Computed values

compound & space group & case & functional & remark & result & experiment \\
\hline
monoclinic hafnium dioxide & No. 14 & Fe-on-Hf substitution & r2SCAN with HSE06 band edges & less sure for a partly filled d or f shell; a charge may not be stable; the host's gap may be too narrow; this method missed its lab check & transition level above valence band (+1/0) 1.00 eV; transition level below conduction band (+1/0) 4.68 eV; transition level above valence band (0/-1) 1.14 eV; transition level below conduction band (0/-1) 4.54 eV; transition level above valence band (-2/-3) 5.63 eV; transition level below conduction band (-2/-3) 0.06 eV & - \\
zircon-type hafnium orthosilicate & - & Mn-on-Hf substitution, net spin moment: 4 μB for charge +1, 3 μB for charge 0 & HSE06 hybrid DFT & the spin is unsure & transition level above valence band (+1/0) 0.59 eV; transition level below conduction band (+1/0) 6.65 eV & - \\
baddeleyite (zirconium oxide) & - & Ba-on-Zr substitution, net spin moment: 1 μB for charge +1, 0 μB for charge 0 & r2SCAN meta-GGA & the same atoms are lower as another defect; this method missed its lab check & transition level above valence band (+1/0) 0.16 eV; transition level below conduction band (+1/0) 3.99 eV & - \\
rhombohedral lanthanum aluminum oxide & - & N-on-O substitution, net spin moment: 1 μB for charge +4, 0 μB for charge +3 & DD-r2SCAN & it has rearranged away from the named sites & transition level above valence band (+4/+3) 0.91 eV; transition level below conduction band (+4/+3) 5.34 eV & - \\
wurtzite ZnO & P63mc & Ir on Zn's site, net spin 0 μB at charge +3 and 1 μB at charge +2 & DD-r2SCAN & - & transition level above valence band (+3/+2) 1.01 eV; transition level below conduction band (+3/+2) 2.34 eV & - \\
Ge (germanium) & - & complex of substitutional S and substitutional Sn, most stable configuration of each charge state & DD-r2SCAN & - & transition level above valence band (+2/+1) 0.16 eV; pressure coefficient of the transition level's height above the valence band (+2/+1) 8 meV/GPa; pressure coefficient of the transition level's depth below the conduction band (+2/+1) 40 meV/GPa & - \\
ruthenium interstitial in amorphous GeSe & - & lowest-energy site per supercell, averaged over supercells & r2SCAN meta-GGA & not checked against measurements; a learned potential made the glass; charge or spin leaves the guest in some cells; inside a band & transition level above valence band (+4/+3) -0.19 eV; transition level above valence band (+3/+2) -0.01 eV & - \\
substitutional P at the Se site in a freestanding 2H-WSe$_{2}$ monolayer under a tensile biaxial strain of 2% & - & - & r2SCAN+rVV10 + SOC & such values missed their lab check & transition level above valence band (0/-1) 0.34 eV; transition level below conduction band (0/-1) 0.83 eV; transition level relative to the vacuum level (0/-1) -4.83 eV & - \\
cubic strontium titanium oxide & - & Ca-on-Ti substitution & r2SCAN with HSE06 band edges & the host's gap is unsure; the carriers probably lie mostly on the host's atoms & transition level above valence band (0/-2) 0.67 eV; transition level below conduction band (0/-2) 2.66 eV & - \\
ZnTe (zinc telluride) & - & Cl-on-Te substitution, net spin moment: 1 μB for charge 0, 0 μB for charge -1 & HSE06 hybrid DFT & one charge is never the lowest (negative U) & transition level above valence band (0/-1) 1.27 eV; transition level below conduction band (0/-1) 0.97 eV & - \\
monoclinic gallia & - & complex of a S-on-O substitution and an O monovacancy, 3-fold Ga-coordinated O site (mean distance 1.91 Å) and 3-fold Ga-coordinated O site (mean distance 1.91 Å), total magnetic moment 1 μB for q = +1 and 0 μB for q = 0, metastable configuration for q = 0 & DD-r2SCAN & one charge is never the lowest (negative U) & transition level above valence band (+1/0) 3.80 eV; transition level below conduction band (+1/0) 1.75 eV & - \\
argutite (germanium oxide) & - & Fe-on-Ge substitution, net magnetization 4 μB (q = 0), 5 μB (q = -1), metastable geometry for q = 0 & HSE06 hybrid DFT & - & transition level above valence band (0/-1) 1.02 eV; transition level below conduction band (0/-1) 2.75 eV & - \\
ordered Ga$_{0.75}$Al$_{0.25}$P & No. 215 & vanadium-on-Al substitution, ordered phase of the alloy & HSE06 hybrid DFT & less sure for a partly filled d or f shell; this method missed its lab check & transition level above valence band (0/-1) 1.73 eV; transition level below conduction band (0/-1) 0.56 eV & - \\
monoclinic arsenic(III) telluride & - & Cd-on-As substitution, 4i site, CN = 6 (Te), mean d = 2.87 Å & DD-RSH-CAM + a hydrogenic model with r2SCAN's band mass & spin-orbit coupling matters here, and is left out; this method missed its lab check & transition level above valence band (0/-1) 0.00 eV; transition level below conduction band (0/-1) 0.60 eV & - \\
4H-carborundum & - & complex of C on the Si site and a Sc-on-Si substitution, most stable configuration of each charge state & r2SCAN meta-GGA & its two charges lie on unlike sites or axes; one charge would lose its carrier to a band; not checked against measurements & transition level above valence band (+1/0) -0.39 eV; pressure coefficient of the transition level's height above the valence band (+1/0) 27 meV/GPa; pressure coefficient of the transition level's depth below the conduction band (+1/0) -25 meV/GPa & - \\
bixbyite yttrium(III) oxide & - & Zr-on-Y substitution, 6-coordinate Y site, mean Y–O bond length 2.28 Å, spin-only moments 1 μB (charge 0) and 0 μB (charge -1), charge -1 in a higher-lying local minimum & DD-r2SCAN & the host itself traps this carrier about as well & transition level above valence band (0/-1) 6.28 eV; transition level below conduction band (0/-1) 0.53 eV & - \\
ordered Ga$_{0.875}$Al$_{0.125}$As & No. 216 & B at an interstitial site, ordered phase of the alloy & r2SCAN with HSE06 band edges & a lower state may be missing; spin-orbit coupling matters here, and is left out & transition level above valence band (+1/-1) 1.09 eV; transition level below conduction band (+1/-1) 0.40 eV & - \\
free-standing 2H-MoS$_{2}$ monolayer with Te replacing one S atom and a neighbouring S atom missing from the same plane & - & - & dielectric-dependent range-separated hybrid r2SCAN & a charge is only barely stable; such values missed their lab check & transition level above valence band (+1/0) 0.10 eV; transition level below conduction band (+1/0) 2.65 eV; transition level relative to the vacuum level (+1/0) -6.56 eV & - \\
GaN (gallium(III) nitride) & - & complex of an As-on-N substitution and a Be-on-Ga substitution, most stable configuration of each charge state & r2SCAN meta-GGA & not checked against measurements & transition level above valence band (+1/0) 0.10 eV; pressure coefficient of the transition level's height above the valence band (+1/0) 1 meV/GPa; pressure coefficient of the transition level's depth below the conduction band (+1/0) 34 meV/GPa & - \\
GaAl3P4 & P-43m & Ru on Al's site, an ordered alloy & DD-RSH-CAM & less sure for a partly filled d or f shell & transition level above valence band (+1/0) 1.10 eV; transition level below conduction band (+1/0) 1.36 eV; transition level above valence band (0/-1) 1.77 eV; transition level below conduction band (0/-1) 0.69 eV & - \\
GaP (gallium(III) phosphide) & - & complex of a Cd-on-Ga substitution and a Mg-on-Ga substitution, most stable configuration of each charge state & HSE06 hybrid DFT & the pair may not be bound; not checked against measurements & transition level above valence band (-1/-2) 0.49 eV; pressure coefficient of the transition level's height above the valence band (-1/-2) 2 meV/GPa; pressure coefficient of the transition level's depth below the conduction band (-1/-2) -23 meV/GPa & - \\
cubic scandium(III) oxide & No. 206 & complex of a F-on-O substitution and a Mg-on-Sc substitution, most stable configuration of each charge state & DD-r2SCAN & the pair may not be bound; not checked against measurements & transition level above valence band (0/-2) 6.24 eV; pressure coefficient of the transition level's height above the valence band (0/-2) 17 meV/GPa; pressure coefficient of the transition level's depth below the conduction band (0/-2) -9 meV/GPa & - \\
rutile (titania) & - & Pt-on-Ti substitution, net spin moment: 0 μB for charge 0, 1 μB for charge -1 & HSE06 hybrid DFT & depends on the cell's size & transition level above valence band (0/-1) 2.88 eV; transition level below conduction band (0/-1) 0.54 eV & - \\
alpha-aluminium oxide & No. 167 & vanadium-on-Al substitution, net spin moment: 2 μB for charge 0, 3 μB for charge -1 & DD-r2SCAN & - & transition level above valence band (0/-1) 5.91 eV; transition level below conduction band (0/-1) 4.24 eV & - \\
h-BN & P63/mmc & O on N's site, net spin 0 μB at charge +1 and 1 μB at charge 0 & DD-r2SCAN & - & transition level above valence band (+1/0) 5.37 eV; transition level below conduction band (+1/0) 1.37 eV & BN (hexagonal, P63/mmc): defect level below the conduction band 0.56 eV (for O, donor, O on N site, temperature-dependent resistivity) \\
alpha-quartz silicon dioxide & No. 154 & complex of a Ge-on-Si substitution and Na at an interstitial site, net magnetization 0 μB (q = +1), 1 μB (q = 0), metastable geometry for q = +1 & DD-r2SCAN & one charge is never the lowest (negative U) & transition level above valence band (+1/0) 7.58 eV; transition level below conduction band (+1/0) 3.00 eV & - \\
Al7 B1 N8 & No. 8 & Ar at an interstitial site, ordered phase of the alloy & G₀W₀@r2SCAN + r2SCAN relaxation energies & the carriers may be the host's own; a lower state may be missing; the guest may have taken a host atom's site; an unsure finite-size correction; the host's gap may be too narrow; not converged with the cell's size; not checked against measurements & transition level above valence band (+3/+2) 1.14 eV & - \\
ordered inverse spinel dizinc stannate & No. 91 & Na-on-Sn substitution & G₀W₀@r2SCAN + r2SCAN relaxation energies & an unsure finite-size correction; the host's gap may be too narrow; the carriers probably lie mostly on the host's atoms; not converged with the cell's size; not checked against measurements & transition level above valence band (-2/-3) 2.15 eV & - \\
an extra Zn atom in amorphous Si2N2O & - & mean over cells' lowest sites & HSE06 on r2SCAN geometries & not checked against measurements; a learned potential made the glass; the guest binds to a flaw of the glass in some cells & transition level above valence band (+2/0) 1.75 eV & - \\
oxygen interstitial (O_i) in a-InGaZnO$_{4}$ quenched at a rate of 270 K/ps & - & at a site where it rests at charge 0 as a peroxide ion, with O bonded to Ga at 2.05 Å, and O bonded to Zn at 1.98 Å, In at 2.28 Å, In at 2.29 Å & r2SCAN meta-GGA & a learned potential made the glass; not checked against measurements, and a related check on crystals missed; a single hole may be bound too weakly; one site in one model; includes a lasting rearrangement of the glass; a lower form of another sort isn't counted & transition level above valence band (-1/-2) 0.22 eV & - \\
rhombohedral barium titanium oxide & - & Ir-on-Ba substitution & HSE06 hybrid DFT & spin-orbit coupling matters here, and is left out; less sure for a partly filled d or f shell; a charge may not be stable; the host's gap is unsure & transition level above valence band (+4/+3) 1.14 eV; transition level below conduction band (+4/+3) 3.02 eV; transition level above valence band (+3/+2) 1.22 eV; transition level below conduction band (+3/+2) 2.94 eV; transition level above valence band (+2/+1) 1.27 eV; transition level below conduction band (+2/+1) 2.88 eV & - \\
1T-SnS$_{2}$ (monolayer, free-standing), defect: Si adatom & - & - & r2SCAN+rVV10 & at one charge the adatom has sunk in, nearly as a split interstitial; the same atoms are lower as another defect; such values missed their lab check & transition level above valence band (+2/+1) -0.06 eV; transition level below conduction band (+2/+1) 2.01 eV; transition level relative to the vacuum level (+2/+1) -7.17 eV; transition level above valence band (+1/0) 2.11 eV; transition level below conduction band (+1/0) -0.16 eV; transition level relative to the vacuum level (+1/0) -5.00 eV & - \\